Calculated properties

Q: What does ωB97M-V//r2SCAN+rVV10 give for the reaction O-H* + BuCCH → O-(BuCCH·H)* (BuCCH = 1-hexyne) on SiOCH model surface of methylated a-SiO2 (2.8 Si-CH3/nm², 1.4 OH/nm²) (1.45 nm² of surface per supercell) (remark: r2SCAN+rVV10 missed its lab check on barriers; one patch of a glass that a learned potential made; the slab may have a lower form)?
A: The E_TS − E_IS, with the adsorbed state as initial state (IS) is 2.28 eV and the apparent barrier (transition state vs. separated reactants) is 1.46 eV.

Q: What does r2SCAN+rVV10 give for the reaction Si3H8(g) → SiH(SiH3)2* + H* (dissociative adsorption) at two neighbouring rebonded atoms at a step's foot (bare Si and bare Si) on otherwise H-covered Si(001)-2×1 with rebonded SB steps (4.73 nm² cell) (remark: this method missed its lab check on barriers; no saddle was found; the barrier from the intact adsorbed state is unknown)?
A: The energy barrier measured from the start of the path is 0.00 eV.